With HSE06+D3(BJ), we obtain for BiAlSb₂S₆ [R3m] (remark: without LO-TO splitting) a highest optical phonon frequency at Γ of 378 cm^-1.